| Formula | Case | Functional | Remark | Result |
|---|---|---|---|---|
| gaseous PH2I | name: iodophosphine | ωB97M-V//ωB97X-D3(BJ) | not checked against measurements | adiabatic ionisation potential (AIP) 9.27 eV; vertical EA -0.01 eV; EA (adiabatic) 1.18 eV; anion VDE 2.36 eV |
| gaseous n-C3F7 | name: heptafluoropropyl radical | ωB97M-V//ωB97X-D3(BJ) | - | adiabatic ionisation potential (AIP) 9.04 eV; EA (adiabatic) 2.04 eV |
| gaseous Si(SiH3)F2 | name: difluoro(silyl)silicon | PBE0-D3(BJ)//ωB97X-D3(BJ) | - | adiabatic ionisation potential (AIP) 7.57 eV |
| gaseous S(O)H2 | name: dihydridooxosulfur | B2GP-PLYP-D3(BJ)//ωB97X-D3(BJ) | not checked against measurements | adiabatic ionisation potential (AIP) 10.05 eV; AEA (anion consists of loosely bound fragments) 0.80 eV; VDE (fragmented anion, loosely held together) 2.99 eV |
| gaseous YCl3(C2H4) | name: trichloro(ethylene)yttrium | PBE0-D3(BJ)//ωB97X-D3(BJ) | not checked against measurements; DFT may falsely share the charge between the ion's pieces | adiabatic ionization energy (cation is a weakly bound complex of fragments) 9.79 eV |
| gaseous TaF5(NCMe) | name: (acetonitrile)pentafluorotantalum | B2GP-PLYP-D3(BJ)//ωB97X-D3(BJ) | not checked against measurements | IP_ad (cation rearranges during geometry optimization) 12.08 eV; EA (adiabatic) 1.08 eV; anion VDE 2.82 eV |
| gaseous Ga(NH2) | name: amidogallium | CCSD(T)//ωB97X-D3(BJ) | not checked against measurements | adiabatic ionisation potential (AIP) 8.59 eV |
| gaseous MoCl4(SMe) | name: tetrachloro(methanethiolato)molybdenum | ωB97M-V//ωB97X-D3(BJ) | not checked against measurements | IP_ad (cation rearranges during geometry optimization) 8.44 eV |
| gaseous RhH2F | name: fluorodihydridorhodium | B2GP-PLYP-D3(BJ)//ωB97X-D3(BJ) | not checked against measurements; a species has a lower, rearranged form; a ground state's spin is unsure | IP_ad (cation rearranges during geometry optimization) 9.38 eV |
| gaseous C3H13O4Si4 (SMILES C[SiH]1O[SiH]O[SiH](C)O[SiH](C)O1) | - | ωB97M-V//ωB97X-D3(BJ) | not checked against measurements | IP_ad (cation rearranges during geometry optimization) 5.40 eV |
| gaseous HF | name: hydrogen fluoride | PBE0-D3(BJ)//ωB97X-D3(BJ) | not checked against measurements | adiabatic ionisation potential (AIP) 15.84 eV |
| gaseous RuO2Cl2 | name: dichlorodioxoruthenium | r2SCAN-D4//ωB97X-D3(BJ) | not checked against measurements | adiabatic ionisation potential (AIP) 9.74 eV; vertical EA 2.76 eV; EA (adiabatic) 3.33 eV; anion VDE 3.40 eV |
| gaseous SiMe(OtBu) | name: (tert-butoxo)(methyl)silicon | ωB97M-V//ωB97X-D3(BJ) | not checked against measurements | adiabatic ionisation potential (AIP) 7.60 eV |
| gaseous CH2BrI | name: bromoiodomethane | B2GP-PLYP-D3(BJ)//ωB97X-D3(BJ) | not checked against measurements | IP_ad (cation rearranges during geometry optimization) 9.43 eV; AEA (anion consists of loosely bound fragments) 1.10 eV; VDE (fragmented anion, loosely held together) 3.17 eV |
| gaseous ZrCl3I | name: trichloroiodozirconium | r2SCAN-D4//ωB97X-D3(BJ) | not checked against measurements | adiabatic ionisation potential (AIP) 9.77 eV; EA (adiabatic) 1.65 eV |
| gaseous GeCl3(OEt) | name: trichloro(ethoxy)germane | r2SCAN-D4//ωB97X-D3(BJ) | not checked against measurements; the ion is at best metastable | adiabatic ionisation potential (AIP) 9.81 eV |
| gaseous RhCl2 | name: rhodium dichloride | B2GP-PLYP-D3(BJ)//ωB97X-D3(BJ) | not checked against measurements; a ground state's spin is unsure | adiabatic ionisation potential (AIP) 9.91 eV |
| gaseous B2(OH)4 | name: tetrahydroxydiboron | CCSD(T)//ωB97X-D3(BJ) | the ion is at best metastable | adiabatic ionisation potential (AIP) 9.61 eV |
| gaseous CH3CHNNNCH(CH3)2 | - | ωB97M-V//ωB97X-D3(BJ) | not checked against measurements | adiabatic ionisation potential (AIP) 8.09 eV |
| gaseous AlCl2(NEtMe) | name: dichloro(ethylmethylamido)aluminium | r2SCAN-D4//ωB97X-D3(BJ) | not checked against measurements | adiabatic ionisation potential (AIP) 8.03 eV; EA (adiabatic) 0.84 eV; anion VDE 1.88 eV |
| gaseous PdI | name: palladium monoiodide | r2SCAN-D4//ωB97X-D3(BJ) | not checked against measurements; includes a large, rough spin-orbit shift; a ground state's spin is unsure | adiabatic ionisation potential (AIP) 8.62 eV |
| gaseous AsF3 | name: arsenic trifluoride | PBE0-D3(BJ)//ωB97X-D3(BJ) | not checked against measurements | adiabatic ionisation potential (AIP) 12.21 eV; EA (adiabatic) 0.71 eV; anion VDE 2.93 eV |
| gaseous (CH3)2NCNCH(CH3)2 | - | ωB97M-V//ωB97X-D3(BJ) | not checked against measurements | adiabatic ionisation potential (AIP) 5.34 eV |
| gaseous TiCl3(NHtBu) | name: (tert-butylamido)trichlorotitanium | ωB97M-V//ωB97X-D3(BJ) | not checked against measurements; the ion is at best metastable | adiabatic ionisation potential (AIP) 8.93 eV |